DFT results

At the r²SCAN level, Cu$_2$CdGeSe$_2$S$_2$ (space group Fmm2) shows an energy separation between the two highest valence bands of 0.00 eV.